Computed values

Ge$_4$PbC$_3$ (P3m1); GFN1-xTB (tight binding) (remark: without LO-TO splitting); top zone-centre optical mode 867 cm⁻¹
K$_3$HI$_2$ (P4/mmm), at the lattice parameters of Rb$_3$HI$_2$; DFT-PBE; calculated E$_g$ 3.2 eV
RuCu$_2$Al$_6$ (I4/mmm); DFT-PBEsol; cell volume per atom 16 Å^3/atom
SrZnF$_4$ (P4/mmm); DFT-HSE06; calculated E$_g$ 6.3 eV
AgCuI$_2$ (R$\bar{3}$m); DFT-r2SCAN (remark: doubtful: it includes the strain energy of another functional's geometry); formation energy -0.2 eV per atom
SrMgSeTe (R3m); DFT-PBEsol; cell volume per atom 28 Å^3/atom
LaRu2Cd2B (P4/mmm), +4.5% biaxial strain in the (001) plane, other dimensions held; optB88-vdW; electronic density of states near the Fermi level (within about 0.2 eV) 0.690 states/eV per atom; energy relative to the unstrained structure 61.93 meV/atom; average of the two in-plane principal stresses (tension taken as positive) 10.44 GPa
Fe$_2$Co$_2$Ni$_3$ (I4mm); PET-OMat-S (machine-learned potential); cell volume per atom 11 Å^3/atom